[PET-OMat-S (machine-learned potential)] NiZrP (space group P-6m2, hexagonal) (remark: without LO-TO splitting): highest optical phonon frequency at Γ = 430 cm⁻¹
[PBE0] Al2GaInN4 (space group C2/m, monoclinic): calculated Eg (direct) = 4.311 eV
[TPSS] W2IrRu (space group I4/mmm), on the lattice of W2IrCo: calculated band gap = 0.00 eV
[HSE06] PbSr3Se4 (space group Pmmm, orthorhombic): calculated band gap = 2.52 eV